According to HSE06 at r2SCAN's lattice, the Si–O complex (Si$_{\mathrm{Ga}}$–O$_{\mathrm{As}}$) in ZB GaAs (charge +2, Cs symmetry, local vibrational mode: the highest of 4, shared by the defect's O and Si) has a harmonic wavenumber (64-site cell, one k-point) of 866 cm-1.